Calculated properties

Formula  Theory  ⟨V_Bader⟩(Cu) [Å3]  ⟨V_Bader⟩(Sb) [Å3]
zeta-Cu₁₀Sb₃  r2SCAN  12.3  20.6